Computed values

Within HSE06 hybrid DFT, the (10-3) surface of SbAs3Te6 in P21/m (ending in Te over AsTe, Sb, half a plane of Te and 2 Te, from the bulk band edges) is found to have a conduction band minimum below the vacuum level of 4.22 eV.
a (111)-oriented F₂NiS₆ surface in C2/m, No. 12 (S-terminated, with S, S (out of SF), S (out of SF) and S beneath, from the bulk band edges) was studied in r²SCAN+rVV10, where its conduction band minimum below the vacuum level equals 4.09 eV.
The (10-17) surface of Ba4CaS5 in R-3m (ending in half a plane of S over Ba, S, Ba, S and Ca, from the bulk band edges) was studied in r²SCAN+rVV10, where its conduction band minimum below the vacuum level equals 2.34 eV.
a (10-11)-oriented AgScSe₂ surface in P-3m1, No. 164 (terminated by a half layer of Ag, with Se beneath, from the bulk band edges) was studied in r2SCAN meta-GGA, where its conduction band minimum below the vacuum level equals 4.50 eV.
Within HSE06 hybrid DFT, a (100)-oriented CdGeTe₄Tl₂ surface in I-42m, No. 121 (terminated by 2 Te, with Tl₂CdGe beneath, from the bulk band edges) is found to have a conduction band minimum below the vacuum level of 4.65 eV.
a (100)-oriented CdCu₂S₂Se₂Sn surface in Fmm2, No. 42 (Cu₂Se₂-terminated, with CdSnS₂ beneath, from the bulk band edges) was studied in r2SCAN meta-GGA, where its conduction band minimum below the vacuum level equals 5.41 eV.
a (10-11)-oriented phenacite-type GeO₄Zn₂ surface (O-terminated, with Zn, Ge, O, Zn (out of ZnO) and 2 O beneath, from the bulk band edges) was studied in HSE06 hybrid DFT, where its conduction band minimum below the vacuum level equals 4.60 eV.
The (001) surface of Ca2PtRhO6 in C2/m (ending in O over Rh, from the bulk band edges) was studied in r2SCAN meta-GGA, where its conduction band minimum below the vacuum level equals 5.71 eV.
a (001)-oriented wolframite-type MgMoO₄ surface (O-terminated, with O beneath, from the bulk band edges) was studied in HSE06 hybrid DFT, where its conduction band minimum below the vacuum level equals 5.13 eV.
Within r²SCAN+U, a (010)-oriented O₅SrV₂ surface in Pmmn, No. 59 (O-terminated, with V, O and SrO beneath, from the bulk band edges) is found to have a conduction band minimum below the vacuum level of 3.56 eV.
a (011)-oriented Ba₃OSb₄ surface in P2₁/c, No. 14 (Sb-terminated, with Sb beneath, from the bulk band edges) was studied in r²SCAN+rVV10, where its conduction band minimum below the vacuum level equals 3.94 eV.
Within HSE06 hybrid DFT, a (112)-oriented SeTeZn₂ surface in P-4m2, No. 115 (SeTeZn2-terminated, with SeTeZn2 beneath, from the bulk band edges) is found to have a conduction band minimum below the vacuum level of 3.82 eV.
The (0001) surface of PtSe2 in R-3m (ending in Se over Pt, from the bulk band edges) was studied in r²SCAN+rVV10, where its conduction band minimum below the vacuum level equals 4.86 eV.
Within r²SCAN+rVV10, a (010)-oriented C₁₀H₈N₁₄Zn surface in P-1, No. 2 (terminated by N (out of 3 N), with N (out of HN₂), a half layer of H, HN (out of HN₂), 2 N (out of 3 N) and H beneath, from the bulk band edges) is found to have a conduction band minimum below the vacuum level of 2.90 eV.
Within r2SCAN meta-GGA, a (112)-oriented BaCe₂S₅Zn surface in I4/mcm, No. 140 (terminated by a half layer of Zn₂S₂, with S beneath, from the bulk band edges) is found to have a conduction band minimum below the vacuum level of 3.97 eV.
Within HSE06 hybrid DFT, the (01-12) surface of SrCu2GeS4 in P3221 (ending in S over CuS, from the bulk band edges) is found to have a conduction band minimum below the vacuum level of 3.39 eV.
Within HSE06 hybrid DFT, the (001) surface of Ca2NiRuO6 in C2/m (ending in O over Ca, from the bulk band edges) is found to have a conduction band minimum below the vacuum level of 4.41 eV.
Within HSE06 hybrid DFT, the (01-11) surface of La3Zn3Ge2SbO14 in P321 (ending in La over 2 O, from the bulk band edges) is found to have a conduction band minimum below the vacuum level of 1.22 eV.
Within HSE06 hybrid DFT, a (100)-oriented H₆K₂N₃Na surface in P4₂/m, No. 84 (terminated by a half layer of K, with Na beneath, from the bulk band edges) is found to have a conduction band minimum below the vacuum level of 0.38 eV.
Within r²SCAN+rVV10, the (101) surface of Ba3Hf2S7 in I4/mmm (ending in half a plane of Ba over S, from the bulk band edges) is found to have a conduction band minimum below the vacuum level of 3.62 eV.
Within HSE06 hybrid DFT, the (0001) surface of InSiTe3 in P-31m (ending in 3 Te over Si, from the bulk band edges) is found to have a conduction band minimum below the vacuum level of 4.57 eV.
Within r²SCAN+U, a (111)-oriented BaCoF₆Mg surface in C2/c, No. 15 (F-terminated, with Ba beneath, from the bulk band edges) is found to have a conduction band minimum below the vacuum level of 1.73 eV.
Within r2SCAN meta-GGA, a (10-1)-oriented AsNSr₂Zn surface in P2₁/m, No. 11 (As-terminated, with Sr beneath, from the bulk band edges) is found to have a conduction band minimum below the vacuum level of 2.29 eV.
Within HSE06 hybrid DFT, a (01-12)-oriented As₂Ru₃Ti₂ surface in R3m, No. 160 (terminated by a half layer of Ru, with As beneath, from the bulk band edges) is found to have a conduction band minimum below the vacuum level of 3.79 eV.
a (001)-oriented BaO₄TlV surface in Pnma, No. 62 (Ba-terminated, with 2 O beneath, from the bulk band edges) was studied in HSE06 hybrid DFT, where its conduction band minimum below the vacuum level equals 0.51 eV.
a (110)-oriented B₆Na₂O₁₁Zn surface in C2/c, No. 15 (O-terminated, with Na, O, B, BO and NaBO₂ beneath, from the bulk band edges) was studied in HSE06 hybrid DFT, where its conduction band minimum below the vacuum level equals 0.56 eV.
a (01-1)-oriented Cu₉H₂O₂₀P₄ surface in P-1, No. 2 (O-terminated, with Cu beneath, from the bulk band edges) was studied in HSE06 hybrid DFT, where its conduction band minimum below the vacuum level equals 3.88 eV.
Within r²SCAN+rVV10, a (0001)-oriented HgP₂ surface in P6₃/mmc, No. 194 (Hg-terminated, with P beneath, from the bulk band edges) is found to have a conduction band minimum below the vacuum level of 4.39 eV.
a (01-12)-oriented BaMgNa₂O₈P₂ surface in P-3, No. 147 (O-terminated, with NaO beneath, from the bulk band edges) was studied in r2SCAN meta-GGA, where its conduction band minimum below the vacuum level equals 0.89 eV.
Within HSE06 hybrid DFT, a (111)-oriented C₂Sr-II surface in C2/c, No. 15 (C-terminated, with Sr beneath, from the bulk band edges) is found to have a conduction band minimum below the vacuum level of 2.67 eV.
a (110)-oriented GeHf₃O₈ surface in P-43m, No. 215 (terminated by 2 O, with 2 Hf beneath, from the bulk band edges) was studied in r2SCAN meta-GGA, where its conduction band minimum below the vacuum level equals 2.19 eV.
The (001) surface of BaCaSiS4 in P21/m (ending in Ba over S, from the bulk band edges) was studied in HSE06 hybrid DFT, where its conduction band minimum below the vacuum level equals 0.38 eV.